Crystal	Space group	System	experimental value	Theory	Remark	ΔEf [eV per atom]
CsPbSnBr5	Fmmm	-	-	GGA-PBE	-	-1.21
Sr₂H₃NO₆	P-62m	-	-	MACE-MPA-0 (machine-learned potential)	-	-1.73
YAlGe	Cmcm	-	-	vdW-DF-C09	doubtful: it includes the strain energy of another functional's geometry	-0.75
Sn₃CuO₄	P4mm	-	-	LDA	doubtful: it includes the strain energy of another functional's geometry	-1.13
PtPd4CoSi3	Pm	-	-	r²SCAN	doubtful: it includes the strain energy of another functional's geometry	-0.54
lithium iron(II) phosphate (LiFePO₄)	I-4	ferromagnetic configuration	LiFePO4 (triphylite, Pnma): formation enthalpy = -1616 kJ/mol (298 K)	GGA-PBEsol	-	-1.95
Mn₅S₈	C2/m	-	-	RPBE	doubtful: it includes the strain energy of another functional's geometry	-0.48
Sc₂Ga₂As₃N	I4/mmm	-	-	r²SCAN	-	-0.74
ScCu₂InO₄	C2/m	-	-	GGA-PBE	doubtful: it includes the strain energy of another functional's geometry	-1.68
Ag₂FI	R-3m	-	-	PET-MAD-S 1.6 (machine-learned potential)	doubtful: it relaxed to a cell whose proportions differ from the given one's by over 8%	-0.76
W₃MoSe₈	P6₃/mmc	-	-	PET-OMat-S (machine-learned potential)	doubtful: it includes the strain energy of another functional's geometry	-0.56
tetragonal lead(II) titanate	P4mm	-	formation enthalpy = -1145.2 kJ/mol (tetragonal, 298 K)	MACE-MPA-0 (machine-learned potential)	doubtful: it relaxed to a cell whose proportions differ from the given one's by over 8%	-2.48
YMn4Si4	P42/n	-	-	GGA-PBE	-	-0.35
Li₆Hf₂S₇	C2/c	-	-	r2SCAN+rVV10	doubtful: it includes the strain energy of another functional's geometry	-1.69
WMo₃Se₂Te₆	P3m1	-	-	rVV10	-	-0.22
Ba₂ZrTiO₆	P4/mmm	-	-	GGA-PBE	doubtful: it includes the strain energy of another functional's geometry	-3.17
Ba2NbTaO6	P4/mmm	-	-	GGA-PBE	-	-2.90
Ga₂AlAsSb₂	P3m1	-	-	r²SCAN	-	-0.29
Ba₂ScSbS₆	Fm-3m	-	-	PET-OMAD-S (machine-learned potential)	-	-1.33
Ti₂NbAl₅	Pmm2	-	-	PET-OMat-S (machine-learned potential)	-	-0.40
Cu₂Al₃	P-3m1	-	-	GGA-PBEsol	-	-0.17
Sn₃TiS₄Se₄	P-3m1	-	-	LDA	doubtful: it includes the strain energy of another functional's geometry	-0.59
GaAl4As5	Imm2	-	-	LDA	-	-0.46
YGaN₂	P4/mmm	-	-	MACE-MPA-0 (machine-learned potential)	-	-0.68